crystal & space group & case & method & remark & result \\
\hline
amorphous InGaZnO4 (cooled at 270 K/ps) & - & O atom (neighbours Ga at 1.80 Å (which has 4 O), Zn at 1.93 Å (5 O), In at 2.10 Å (6 O)), defect-free, quenched sample 2 & r2SCAN & not checked against measurements; a learned potential made the glass & initial-state O 1s core-level shift (CLS) from the mean O binding energy in the defect-free film -0.57 eV \\
zincblende Al$_{0.75}$Sc$_{0.25}$N with 4.17% In cation substitution & - & stress-free, one quasi-random Al34Sc12In2N48 cell & r²SCAN+rVV10 & not checked against measurements & unit-cell edge length a 4.514 Å \\
gaseous SiCl3F & - & 10 Pa in 100 Pa of N2 & unimolecular rate theory on r²SCAN-D4//PBE0-D3(BJ) & the same calculation in ωB97M-V missed its lab check on main-group rates & log₁₀ k$_{uni}$,tot (s⁻¹), upper bound for one-step decomposition at T = 100 °C -46.4; log₁₀ k$_{uni}$,tot (s⁻¹), upper bound for one-step decomposition at T = 200 °C -33.3; log₁₀ k$_{uni}$,tot (s⁻¹), upper bound for one-step decomposition at T = 300 °C -24.9; log₁₀ k$_{uni}$,tot (s⁻¹), upper bound for one-step decomposition at T = 400 °C -19.1 \\
step in which adsorbed C$_{2}$H$_{2}$ and adsorbed O react to give adsorbed CHC and adsorbed OH on Cu(111) & - & - & RPBE//rev-vdW-DF2 & not checked against measurements & ΔE of reaction with adsorbates at infinite separation 0.11 eV \\
bare ($\bar{1}$11) surface of monoclinic HfO$_{2}$ & - & Ga atom (bonded to 3 C, and to O of the surface) of intact adsorbed GaEt3, coverage 0.76 per nm² & r²SCAN on r²SCAN+rVV10 geometries & - & ground-state q$_{Bader}$(Ga) 1.36 e; atoms-in-molecules (AIM) charge on Ga with the core vacancy present and its charge counted 1.64 e; extra electrons in the adsorbate's Bader volumes with the core hole relative to the ground state (overestimate of charge transfer) 0.19 \\
a single Ir adatom on Mo(110) under 1.5% of biaxial compression & - & - & r²SCAN+rVV10 & not checked against measurements & minimum activation energy for surface diffusion by hopping 0.815 eV \\
methylated amorphous SiO$_{2}$ with 2.8 Si-CH$_{3}$/nm² and 1.4 OH/nm² (model of SiOCH) & - & reaction O-H* + AlH3(NMe3) → O-AlH2(NMe3)* + H2 (AlH3(NMe3) = trihydrido(trimethylamine)aluminium), 1.45 nm² cell, gas at 10 Pa & transition-state theory on optB88-vdW//r²SCAN+rVV10 & r2SCAN+rVV10 missed its lab check on sticking probabilities; one patch of a glass that a learned potential made; the slab may have a lower form & Arrhenius activation energy at 250 °C, relative to the adsorbed state 0.46 eV; log k (base 10, k in s⁻¹) for the surface reaction from the adsorbed state at 250 °C 7.2; base-10 logarithm of the reverse rate coefficient in s⁻¹ at 250 °C -6.8; decadic logarithm of the reaction probability per incident molecule at 250 °C -1.2 \\
wurtzite AlN with an Y cation site fraction of 8.33% and every dopant column along c fully occupied & - & stress-free, Al44Y4N48 cell & LDA & - & longitudinal acoustic velocity along c (open circuit) 10.20 km/s \\
acid dissociation C$_{4}$H$_{5}$O$_{5}$⁻ ⇌ C$_{4}$H$_{4}$O$_{5}$²⁻ + H⁺ in aqueous solution & - & ligand, in any protonation state: L-malate & ωB97M-V/SMD//B3LYP-D4 with 12 explicit outer waters plus a DLPNO-CCSD(T) correction found without them & the method's mean absolute error on like measurements is 1.0 log units & negative base-10 logarithm of the acid dissociation constant at 25 °C 4.0 \\
hydroxyl-terminated α-Al$_{2}$O$_{3}$(0001) at a bridging OH coverage of 15.3 nm⁻² & - & Br atom (bonded to Zr; accepting 2 H bonds from O; one of 4 alike) of intact adsorbed ZrBr4, coverage 0.73 per nm² & HSE06 ΔSCF on r²SCAN+rVV10 geometries & not checked against measurements & Br 3d5/2 core-level shift with respect to Zr-bound Br in gaseous ZrBr$_{4}$ -3.73 eV \\
amorphous Ga-Zn-O with Ga:Zn = 1:1 & - & Ga atom (with a share of the trapped electrons; neighbours O at 1.88, 1.91 and 2.00 Å; nearest metal Zn at 2.38 Å; 1.34 Å from the defect) at an O vacancy holding one H (charge -1; as H on metal; the missing O was bonded to 2 Ga and 2 Zn; nearest metals Ga at 1.3 Å, Zn at 1.8 Å, Zn at 2.1 Å, Zn at 3.2 Å and Zn at 3.4 Å) & LAK ΔSCF on r²SCAN geometries & not checked against measurements; a learned potential made the glass; metals trap two of the electrons, and in HSE06 such forms are almost never as stable as charge +1; without the cell's charged background, about 0.2 eV higher per unit of positive charge & Ga 2p core-level binding energy shift relative to the Ga average in the defect-free film -1.00 eV \\
amorphous In-Ga-Zn oxide (In:Ga:Zn = 4:1:1) & - & In atom (bonded to 5 O at 2.01 to 2.24 Å), defect-free, quenched sample 3 & r²SCAN with semicore states & such values missed their lab check, which had only other elements; a learned potential made the glass & ¹¹⁵In quadrupolar coupling constant C_Q -420 MHz \\
4H-SiC with a nitrided SiO$_{2}$ dielectric on its polar faces & - & Si atom (bonded to 2 O at 1.64 to 1.68 Å, 1 N at 1.76 Å and 1 C at 1.92 Å; 1.8 Å from the defect's centre; 2.2 Å into the amorphous SiO2 from the interface at the Si face (0001) of 4H-SiC) at an O vacancy (charge +2; 2.0 Å into the amorphous SiO2 from the interface at the Si face (0001) of 4H-SiC) in a stack & r²SCAN ΔSCF on HSE06 geometries & atoms' shifts narrowly missed their lab check; one small model of the interface; atoms move off their sites; the frozen core made Si's shifts 12% too large in test molecules & ΔE$_{B}$(Si 2p) relative to the same atom in the defect-free system -0.12 eV \\
gaseous SiH3I & - & 10 Pa in 100 Pa of N2 & unimolecular rate theory on CCSD(T)//PBE0-D3(BJ) & the same calculation in ωB97M-V missed its lab check on main-group rates & common logarithm of the total one-step unimolecular decomposition rate constant, in s⁻¹, at 100 °C -22.1; common logarithm of the total one-step unimolecular decomposition rate constant, in s⁻¹, at 200 °C -14.8; common logarithm of the total one-step unimolecular decomposition rate constant, in s⁻¹, at 300 °C -10.1; common logarithm of the total one-step unimolecular decomposition rate constant, in s⁻¹, at 400 °C -6.9; thermal decomposition temperature, defined by k = 0.01 s⁻¹ for total one-step unimolecular decomposition 645 °C \\
Ba-doped polar orthorhombic Hf$_{0.25}$Zr$_{0.75}$O$_{2}$ (Pca2₁) with Ba on 6.25% of cation sites and charge-compensating vacancies on 3.12% of O sites & - & stress-free, one quasi-random Zr23Hf7Ba2O62 cell, single domain, axis 1 the long one and 3 along the polarization as counted from fluorite & HSE06 & not checked against measurements & piezoelectric constant e$_{33}$ -1.46 C m⁻²; piezoelectric constant e$_{31}$ -1.94 C m⁻²; piezoelectric constant e$_{32}$ -2.19 C m⁻²; piezoelectric constant e$_{15}$ -0.57 C m⁻²; piezoelectric constant e$_{24}$ 0.37 C m⁻² \\
cleavage of the Si–N bond in the silicon nitride model cluster Si(NH$_{2}$)$_{2}$(OH)-NHSiH$_{3}$ by aqueous OH⁻ in the presence of N(CH$_{3}$)$_{4}$⁺ & - & 3 further explicit waters, etchant at 1 mol/L, its parts already together, an alternative to the lowest path found, associative path & ωB97M-V/SMD//B3LYP-D4 & this method missed its lab check; ωB97M-V's Si-N barriers are far below those from measured etch rates & Gibbs energy of activation at 25 °C taken as the largest increase from the reactants or any preceding minimum 59.7 kJ mol⁻¹ \\
adsorbed O$_{2}$ on Ni(111) & - & - & r²SCAN+rVV10//rev-vdW-DF2 & the same calculation in rev-vdW-DF2 missed its lab check & E$_{ad}$ (negative = bound) -1.82 eV; E$_{form}$ using H$_{2}$O gas and H$_{2}$ gas as references 3.14 eV \\
elementary step NCH$_{2}$CHN* → CH$_{2}$CHN* + N* at the Al/Ni-terminated (110) surface of NiAl & - & - & rev-vdW-DF2 & not checked against measurements & ΔE of reaction with adsorbates at infinite separation 0.20 eV \\
an extra K atom in amorphous Si3N4 & - & charge +1, mean over cells & r2SCAN & a learned potential made the glass; the guest binds to a flaw of the glass in some cells & K Bader charge, initial configuration of migration 0.80 e; total magnetisation at the starting point of the migration path 0 μ_B; distance from K to its nearest atom at the start of migration 2.56 Å; glass strain energy at the initial minimum of the migration path 0.33 eV \\
reaction Al(CH$_{3}$)$_{2}$ClI* + Cu* → Al(CH$_{3}$)ClI* + Cu(CH$_{3}$)* on Al-terminated θ-CuAl$_{2}$(001) & - & - & RPBE//rev-vdW-DF2 & the surface itself rearranges; the path may rise further; only an estimate, as no saddle converged & E$_{act}$ vs. separately adsorbed reactants 0.43 eV \\
gas-phase dissociative electron attachment e⁻ + tBuCHO → (CH3)2CCHO⁻ + CH3 & - & parent molecule: 2,2-dimethylpropanal & PBE0-D3(BJ)//ωB97X-D3(BJ) & not checked against measurements & 0 K thermochemical threshold energy 1.66 eV \\
P42/nmc tetragonal Hf$_{0.5}$Zr$_{0.5}$O$_{2}$, Y on 6.25% of cation sites, compensating O vacancies on 1.56% of O sites & - & clamped to the polar phase's (001) plane at 0% biaxial strain, in its own lowest orientation, one quasi-random Hf15Zr15Y2O63 cell & r²SCAN+rVV10 & this method missed its lab check; the tetragonal cell is distorted, and is tetragonal only on average & total energy difference with respect to the Pca2_1 ferroelectric film 28.2 meV per formula unit \\
gas-phase dissociative electron attachment e⁻ + Si2H5(NiPr2) → SiH3SiHN(CH(CH3)2)2 + H⁻ & - & parent molecule: (diisopropylamino)disilane & ωB97M-V//ωB97X-D3(BJ) & not checked against measurements & 0 K thermochemical threshold energy 2.88 eV \\
an isolated pair of neutral Ar and Sc atoms & - & lowest electronic state found, classical scattering by the repulsive part of the potential, by centre-of-mass energy & scalar-relativistic MP2 & not checked against measurements & σ$_{m}$ at 100 eV 3.59 Å²; σ$_{m}$ at 300 eV 2.00 Å²; σ$_{m}$ at 1000 eV 0.939 Å²; σ$_{m}$ at 3000 eV 0.413 Å² \\
one Ru atom on free-standing monolayer h-BN with a six-atom hole (one ring) whose 6 rim atoms each carry one H & - & - & rev-vdW-DF2 on r²SCAN+rVV10 geometries & the same calculation in r2SCAN+rVV10 missed its lab check; the atom pulls one of the sheet's from its place & energy of the transition state for crossing the sheet, with the free atom as zero -1.82 eV; energy relative to an adatom on the pristine sheet at the transition state for passing through -0.66 eV \\
W(110)/a-Al$_{2}$O$_{3}$/W(110) stack with 6.2 extra O atoms per nm² & - & Al atom (bonded to 4 O at 1.69 to 1.81 Å; 5.4 Å into the amorphous Al2O3 from the electrode's outer plane) in a stack & PBEsol ΔSCF on r²SCAN geometries & atoms' shifts narrowly missed their lab check; one small model of the interface; the stack has a lower, rebuilt form; the shift's zero is unsure by a few tenths of an eV; the frozen core made Al's shifts 12% off in test molecules & core-level shift (CLS) of Al 2p from its mean binding energy in amorphous Al$_{2}$O$_{3}$ between 3 and 5.5 Å from the metal -0.47 eV; Al 2p binding energy shift due to initial-state effects, relative to the mean over Al atoms in the amorphous Al$_{2}$O$_{3}$ lying 3 to 5.5 Å from the metal -0.71 eV; Al 2p final-state shift vs. the mean BE in a-Al$_{2}$O$_{3}$ at 3–5.5 Å from the metal 0.24 eV \\
O vacancy near the amorphous SiO$_{2}$/amorphous InGaZnO$_{4}$ interface & - & 1.2 Å into the amorphous InGaZnO4 from interface 2, at a site bonded to 3 In & HSE06 & one site in one model; includes a wider rearrangement of the stack; not converged with the cell's size; a lower structure may be missing; this method missed its lab check & defect effective U parameter centered on charge state +1 -0.69 eV \\
baddeleyite (zirconium dioxide) & - & mercury-for-zirconium substitution (Hg$_{\mathrm{Zr}}$), net spin 0 μB at charge 0 and 1 μB at charge -1, in a metastable form at charge -1 & HISS & one charge is never the lowest (negative U); such barriers missed their lab check, and real ones can be far lower & ΔE$_{b}$ for electron capture, q = 0 (classical, from potential energy curves along the configuration coordinate) 0.00 eV; Marcus electron-capture barrier, q = 0 0.00 eV \\
2H-molybdenum diselenide & - & nitrogen in an interstitial position (N$_{\mathrm{i}}$) & DD-RSH-CAM & a lower state may be missing; this method missed its lab check & maximum stable charge state, q$_{max}$ 1 e; lowest stable defect charge state -1 e \\
B-niobium(V) oxide & C2/c, No. 15 & lithium in an interstitial position (Li$_{\mathrm{i}}$) & r2SCAN & - & Bader charge of the Li atom in charge state +1 0.89 e \\
nitrided SiO$_{2}$/Si(110) & - & mean line of the regular Si atoms inside the amorphous SiO2 in a stack & PBEsol ΔSCF on HSE06 geometries & one small model of the interface; the frozen core made Si's shifts 12% too large in test molecules; includes this model's interface dipole & ΔE$_{B}$(Si 2p) referenced to the average line position inside the silicon 3.66 eV \\
freestanding (0001)-oriented film of wurtzite AlN (P63mc, 6 cation layers thick) & - & 2×2 cell, with 2 × (OH⁻ added on the positive face and H⁺ added on the negative face) per 33 Å² cell & r²SCAN+rVV10 & not checked against measurements & average M–O_4c bond length on the positive polar face 1.90 Å; mean Bader partial charge on oxygen atoms bridging 4 cations at the face toward which the polarization points -1.73 e \\